[PBEsol] BaMg2Sb2 (I4/mmm) (remark: without LO-TO splitting): highest-frequency Γ mode without LO–TO splitting = 261 1/cm